Computed values

* Nb3Si2 (P4/mbm): r²SCAN mean α<sub>L</sub> (100 K) 3.3 ppm/K, mean α<sub>L</sub> (200 K) 5.7 ppm/K, mean α<sub>L</sub> (300 K) 6.5 ppm/K, mean α<sub>L</sub> (400 K) 6.9 ppm/K, mean α<sub>L</sub> (500 K) 7.1 ppm/K, mean α<sub>L</sub> (700 K) 7.3 ppm/K
* Zr5AgSb3 (P63/mcm): r²SCAN mean α<sub>L</sub> (1000 K) 10.4 ppm/K, mean α<sub>L</sub> (1300 K) 10.5 ppm/K
* Mg<sub>2</sub>PN<sub>3</sub> (Cmc2<sub>1</sub>, #36): r²SCAN mean α<sub>L</sub> (1000 K) 7.6 ppm/K, mean α<sub>L</sub> (1300 K) 7.8 ppm/K
* chalcopyrite ZnGeN<sub>2</sub>: r²SCAN mean α<sub>L</sub> (1000 K) 6.6 ppm/K, mean α<sub>L</sub> (1300 K) 6.7 ppm/K